Simulation summary

r²SCAN+D3(BJ)-ATM run on YCd2SbO6 in R3, Mo substituting for Sb, 1 in 4 finished: substitution energy = -0.6 eV
r2SCAN run on rhombohedral Ti3AlC (titanium aluminum carbide) in R-3m, rhombohedral, substitutional indium impurity at the aluminum site (In_Al), substitution level 1/7 finished: substitution energy = 0.1 eV
PBEsol run on Zn3Sb2 in P-1, S substituting for Sb (site 2 of 2), 1 in 12 finished: substitution energy = -0.5 eV
r²SCAN+rVV10 run on tetragonal CaSi3 (calcium silicide) in I4/mmm, tetragonal, substitutional titanium impurity at the calcium site (Ti_Ca) (17-fold site), substitution level 1/16 finished: substitution energy = 1.6 eV
PBEsol run on rhombohedral LiLa2FeO6 (lithium lanthanum iron oxide) in R-3, rhombohedral, substitutional platinum impurity at the iron site (Pt_Fe), substitution level 1/4 (remark: not the ground state) finished: substitution energy = 3.1 eV
r²SCAN+rVV10 run on trigonal Co2AlSi2 (cobalt aluminum silicide) in P-3m1, trigonal, substitutional zirconium impurity at the aluminum site (Zr_Al), substitution level 1/9 finished: substitution energy = 1.1 eV
PBEsol run on cubic Gd-Pd-Ga compound Gd4PdGa12 in Im-3m, cubic, substitutional silicon impurity at the gallium site (Si_Ga) (9-fold site), substitution level 1/24 (remark: doubtful) finished: substitution energy = 0.2 eV
r²SCAN+rVV10 run on rhombohedral Cu4GaP10 (copper gallium phosphide) in R3m, rhombohedral, substitutional cobalt impurity at the copper site (Co_Cu) (6-fold site), substitution level 1/8 (remark: doubtful: it includes the strain energy of another functional's geometry) finished: substitution energy = 0.2 eV
LDA run on tetragonal Sc-Ti-Ni-Al compound ScTiNi4Al2 in P4/mmm, tetragonal, substitutional silicon impurity at the aluminum site (Si_Al) (14-fold site), substitution level 1/8 (remark: doubtful: it includes the strain energy of another functional's geometry) finished: substitution energy = -0.1 eV
WC run on hexagonal La-Pt-Pd-In compound LaPtPdIn in P-6m2, hexagonal, substitutional silver impurity at the platinum site (Ag_Pt), substitution level 1/8 (remark: doubtful: it includes the strain energy of another functional's geometry) finished: substitution energy = 1.1 eV
PBEsol run on CaZn3Ga in I4mm, Sn substituting for Ga, 1 in 5 finished: substitution energy = 0.0 eV
MACE-MPA-0 (machine-learned potential) run on trigonal Zr-Ti-V compound ZrTi3V8 in P3m1, trigonal, substitutional hafnium impurity at the vanadium site (Hf_V) (site 1 of 4), substitution level 1/24 finished: substitution energy = 1.0 eV
HSE06 run on Si2N2O in Cmc21, Se substituting for O, 1 in 12 finished: substitution energy = 4.8 eV
PBEsol run on monoclinic AgH3NBr in P21/m, monoclinic, substitutional mercury impurity at the silver site (Hg_Ag), substitution level 1/8 finished: substitution energy = 0.8 eV
PBEsol run on Bi2Pd in Pa-3, Pb substituting for Bi, 1 in 16 finished: substitution energy = 0.2 eV
MACE-MPA-0 (machine-learned potential) run on tetragonal Hf2Si (hafnium silicide) in I4/mcm, tetragonal, substitutional ruthenium impurity at the hafnium site (Ru_Hf), substitution level 1/16 finished: substitution energy = 0.8 eV
HSE06 run on monoclinic Y3Sc5N8 (yttrium scandium nitride) in C2/m, monoclinic, substitutional carbon impurity at the nitrogen site (C_N) (site 1 of 4), substitution level 1/16 (remark: doubtful: it includes the strain energy of another functional's geometry) finished: substitution energy = 4.5 eV
r2SCAN run on La6Sb5Se in C2/m, K substituting for La (site 1 of 2), 1 in 18 finished: substitution energy = 2.2 eV
HSE06 run on Ti2Nb4CN5 in P1, P substituting for N (site 1 of 5), 1 in 15 (remark: doubtful: it includes the strain energy of another functional's geometry) finished: substitution energy = 2.8 eV
PET-OMAD-S+D3(BJ) (machine-learned potential) run on SrCuAs in P63/mmc, Zn substituting for Cu, 1 in 8 finished: substitution energy = 0.1 eV
SevenNet-l3i5 (machine-learned potential) run on monoclinic Ca3Mg4Ge4 (calcium magnesium germanide) in C2/m, monoclinic, substitutional zinc impurity at the germanium site (Zn_Ge) (6-fold site), substitution level 1/12 finished: substitution energy = 0.9 eV
r2SCAN run on orthorhombic Mo-Ru-Ag-Al compound Mo5RuAgAl in Pmm2, orthorhombic, substitutional silicon impurity at the aluminum site (Si_Al), substitution level 1/4 finished: substitution energy = -0.1 eV
PBEsol run on cubic Pd-In compound Pd3In7 in Im-3m, cubic, substitutional gold impurity at the palladium site (Au_Pd), substitution level 1/12 (remark: doubtful) finished: substitution energy = 0.7 eV
PBEsol run on tetragonal Mg-Pd-Cu compound MgPd2Cu in I4/mmm, tetragonal, substitutional gold impurity at the palladium site (Au_Pd) (site 1 of 2), substitution level 1/16 finished: substitution energy = 0.2 eV
r²SCAN+D3(BJ) run on thortveitite-type In2Ge2O7, substitutional phosphorus impurity at the indium site (P_In), substitution level 1/6 finished: substitution energy = 2.9 eV
PBEsol run on tetragonal InGa4BAs6 in P-4m2, tetragonal, substitutional lead impurity at the indium site (Pb_In), substitution level 1/4 finished: substitution energy = 1.3 eV
N12 run on SrRhAuGa2 in Cmme, Co substituting for Rh, 1 in 6 (remark: doubtful: it includes the strain energy of another functional's geometry) finished: substitution energy = 1.1 eV
HSE06 run on triclinic Cr3AgO8 (chromium silver oxide) in P-1, triclinic, substitutional molybdenum impurity at the chromium site (Mo_Cr) (6-fold site), substitution level 1/9 finished: substitution energy = 1.1 eV
MACE-MPA-0 (machine-learned potential) run on monoclinic Hg3STe2 in C2, monoclinic, substitutional antimony impurity at the tellurium site (Sb_Te), substitution level 1/8 finished: substitution energy = 0.7 eV
PET-OMat-S (machine-learned potential) run on trigonal ZrPdAs (zirconium palladium arsenide) in P31m, trigonal, substitutional niobium impurity at the zirconium site (Nb_Zr), substitution level 1/9 finished: substitution energy = 1.6 eV
r2SCAN run on XA-type Mn2CoGa, substitutional silver impurity at the manganese site (Ag_Mn) (next to 4 Co and 4 Mn), substitution level 1/16 (remark: doubtful) finished: substitution energy = 1.1 eV
HSE06+D3(BJ) run on trigonal Hf2SnS3Se3 in P3m1, trigonal, substitutional lead impurity at the tin site (Pb_Sn), substitution level 1/4 (remark: doubtful: it includes the strain energy of another functional's geometry) finished: substitution energy = 1.6 eV